Simulation summary

| Compound | Symmetry | Case | Method | r2SCAN+U BTE mean phonon thermal conductivity at room temperature neglecting phonon-isotope scattering [W m⁻¹ K⁻¹] | Mean phonon Γ/ω (r2SCAN+U, 300 K) [%] | Wave-like tunneling fraction of the lattice thermal conductivity at room temperature from the Boltzmann transport equation with r2SCAN+U [%] | r2SCAN+U BTE 4ph share of heat-carrying phonon scattering at room temperature [%] | Thermal-conductivity-weighted median phonon mean free path Λ_50 at room temperature (Boltzmann transport, r2SCAN with Hubbard U) [nm] |
|---|---|---|---|---|---|---|---|---|
| AuCo2NaO4 | P-6m2, hexagonal | temperature: 300 | r2SCAN+U | 39.49 | 0.6 | 0.0 | 9 | 46.7 |